First-principles data

tetragonal AgAuAl (space group I4mm)
functional: r²SCAN
ε_2 at 0.5 eV excluding the intraband (Drude) term: 9.8
ε_2 at 0.75 eV excluding the intraband (Drude) term: 11
ε_2 at 1 eV excluding the intraband (Drude) term: 24
ε_2 at 1.25 eV excluding the intraband (Drude) term: 47
ε_2 at 1.5 eV excluding the intraband (Drude) term: 28
ε_2 at 2 eV excluding the intraband (Drude) term: 15

tetragonal Ba2IrGaN (space group P4/mmm)
functional: r2SCAN+rVV10
ε_2 at 3 eV excluding the intraband (Drude) term: 6.7
ε_2 at 5 eV excluding the intraband (Drude) term: 4.1